When Cd<sub>3</sub>Y<sub>3</sub>Au<sub>2</sub>Ag [P-62m] is calculated with HSE06, the formation energy per atom is -0.6 eV/atom.
We ran r2SCAN+rVV10 on the V<sub>Hf</sub><sup>0</sup> defect (site 2 of 2) in Hf<sub>2</sub>WIrO<sub>8</sub> [Cmm2] (24-site supercell, all Δμ = 0 relative to the elemental phases) (remark: doubtful: it includes the strain energy of another functional's geometry) and found that its defect formation energy is 8.8 eV.
We ran r2SCAN+SOC on the Na<sub>Ca</sub> defect (next to 4 Au and 3 Pt) in Ca<sub>2</sub>PtAu [Amm2] (1 of 12 replaced) and found that its density of states within about 0.4 eV of the Fermi energy is 0.352 states/eV per atom.
When the (110) surface of Hf2MnRh [Fm-3m] (11.2 Å film) is calculated with PBEsol, the surface energy per unit area is 2.3 J m-2.
When Fe<sub>4</sub>PtPd<sub>2</sub>Ni<sub>3</sub> [P4mm] is calculated with PBEsol (remark: without LO-TO splitting), the highest-frequency Γ mode without LO–TO splitting is 283 cm^-1.
We ran PBEsol on the (010) facet of Ta<sub>2</sub>Mo<sub>2</sub>C<sub>3</sub> [C2/m] (film 4.6 angstroms in thickness) (remark: doubtful) and found that its density of states within about 0.2 eV of the Fermi energy is 0.630 states/eV per atom.
When the Pb<sub>In</sub> defect (next to 3 As and 1 Sb) in ordered In<sub>0.75</sub>Ga<sub>0.25</sub>As<sub>0.25</sub>Sb<sub>0.75</sub> [R3m] (1 of 12 replaced) is calculated with PET-OMat-S (machine-learned potential), the ΔE<sub>sub</sub> is 0.7 eV.
When BaMgPdAl [R3m] is calculated with PBEsol, the bulk modulus is 39 GPa.
We ran HSE06 on a neutral Te vacancy (site 1 of 6) in Cd2HgTe3 [Cm] (36-atom cell) and found that its theoretical maximum bandgap in the neighbourhood of the Fermi energy is 1.357 eV and its theoretical energy separation between the highest filled and lowest empty states is 1.357 eV.
We ran LDA on a neutral Mg-on-Sb antisite (5-fold site) in MgLa2Ni4Sb3 [P-4m2] (30-atom cell, from the pure elements) (remark: doubtful: it includes the strain energy of another functional's geometry) and found that its defect formation energy is 2.2 eV.
We ran rev-vdW-DF2 on Bi substituting for Sb (site 1 of 2) in Ti11Sb5 [C2] (1 in 10) (remark: doubtful: it includes the strain energy of another functional's geometry) and found that its ΔE<sub>sub</sub> is 1.2 eV.
When the P<sub>Te</sub> defect (site 3 of 4) in BiTe<sub>2</sub> [C2/m] (1 of 24 replaced) is calculated with r2SCAN+D3(BJ), the a-axis length is 18.20 Å, the lattice constant b is 4.390 Å, the lattice constant c is 13.09 Å, the average nearest-neighbor distance at the doped site is 2.493 Å and the per-atom volume change ΔV/V<sub>0</sub> is -1.995 %.
We ran HSE12s on Ti<sub>6</sub>VMoC<sub>4</sub> [R3m] and found that its density of states within about 0.4 eV of the Fermi energy is 0.549 states/eV per atom.
When the (110) facet of Pt<sub>3</sub>CuAl<sub>2</sub> [P4/mmm] (film 6.0 angstroms in thickness) is calculated with HSE06, the theoretical band-gap energy is 0.0 eV.
We ran HSE06 on the V<sub>Sn</sub><sup>0</sup> defect (site 2 of 2) in Pd<sub>3</sub>Ni<sub>3</sub>Ag<sub>2</sub>Sn<sub>4</sub> [P2/m] (24-atom supercell) and found that its density of states within about 0.4 eV of the Fermi energy is 0.353 states/eV per atom.
We ran SOGGA11 on the Se<sub>O</sub> defect (2-fold site) in ordered Ba<sub>1.5</sub>Ca<sub>0.5</sub>GeO<sub>4</sub> [P-3m1] (1 of 16 replaced) and found that its ΔE<sub>sub</sub> is 1.8 eV.
When the (11-20) surface of YScCSe [R3m] (8.9 Å film) is calculated with r²SCAN, the theoretical band-gap energy is 0.8 eV.
We ran HSE06 on the V<sub>Mo</sub><sup>0</sup> defect (site 1 of 2) in Nb<sub>2</sub>Mo<sub>3</sub>N<sub>5</sub> [P-6m2] (40-site supercell, all Δμ = 0 relative to the elemental phases) (remark: doubtful: it includes the strain energy of another functional's geometry) and found that its defect formation energy is -0.3 eV.
When the (110) facet of Fr<sub>5</sub>HF<sub>4</sub> [I4/m] (film 13.7 angstroms in thickness) is calculated with HSE12+SOC, the E<sub>vac</sub> − E<sub>VBM</sub> is 3.9 eV.
When Be substituting for Pt in L10 CoPt [P4/mmm] (1 in 16) is calculated with HSE06, the ΔE<sub>sub</sub> is 1.2 eV.
We ran r²SCAN on the (110) facet of RuPdP [F-43m] (film 5.9 angstroms in thickness) and found that its avg. NN distance r<sub>NN</sub> is 2.363 Å, its slab thickness d between the centres of the outermost atoms is 3.949 Å and its shortest interatomic distance d<sub>min</sub> is 2.332 Å.
When a (100) slab of Ag<sub>4</sub>Al<sub>3</sub> (~11 Å thick ({211} of the parent cubic lattice)) is calculated with HSE06, the theoretical band-gap energy is 0.0 eV.
We ran r²SCAN on Mg7CoGe6O21 [P-1] (close pair) and found that its minimum Co–Co separation is 2.798 Å.
We ran PBEsol on the (11-20) facet of Ta<sub>2</sub>Nb<sub>2</sub>CN [P3m1] (film 9.3 angstroms in thickness) and found that its E<sub>vac</sub> − E<sub>F</sub> is 3.6 eV.
We ran PBEsol on Sr substituting for Ba (8-fold site) in Ba3Zn2Sn2 [C2/m] (1 in 12) and found that its ΔE<sub>sub</sub> is 0.0 eV.
When Cu<sub>2</sub>GeSTe<sub>2</sub> [Cm] is calculated with r²SCAN, the theoretical band-gap energy is 0.0 eV.
When the Zr<sub>Hf</sub> defect (11-fold site) in Hf<sub>3</sub>NbAl<sub>2</sub> [P-3m1] (1 of 18 replaced) is calculated with r²SCAN, the density of states within about 0.4 eV of the Fermi energy is 0.750 states/eV per atom.
When Y<sub>6</sub>Mn<sub>2</sub>Al<sub>2</sub>PS<sub>13</sub> [P1] is calculated with HSE12 (remark: not the ground state), the theoretical maximum bandgap in the neighbourhood of the Fermi energy is 1.220 eV, the theoretical energy separation between the highest filled and lowest empty states is 1.220 eV and the maximum site-projected spin moment is 4.377 Bohr magnetons.
We ran PBEsol+DMFT on the (100) facet of Hf<sub>2</sub>CrSi<sub>2</sub> [P4/mbm] (film 16.0 angstroms in thickness) and found that its maximum PM-phase persistent d-shell moment is 2.843 Bohr magnetons and its largest unscreened (instantaneous) d-shell local moment is 3.276 Bohr magnetons.
When W<sub>2</sub>MoN<sub>3</sub> [P-6m2] is calculated with PBEsol, the a-axis length is 2.846 Å, the lattice constant c is 8.581 Å, the theoretical density is 13.95 g/cm³, the avg. NN distance r<sub>NN</sub> is 2.159 Å and the shortest interatomic distance d<sub>min</sub> is 2.140 Å.
When MgPb<sub>3</sub>S<sub>2</sub>Se<sub>2</sub> [R3m] is calculated with HSE06, the theoretical band-gap energy is 0.7 eV.
We ran r²SCAN on the V<sub>Mg</sub><sup>0</sup> defect (site 1 of 4) in ordered Mg<sub>0.5</sub>Cd<sub>0.25</sub>Zn<sub>0.25</sub>O [Pm] (32-atom supercell) and found that its total magnetization of the cell is 2 Bohr magnetons and its maximum site-projected spin moment is 0.546 Bohr magnetons.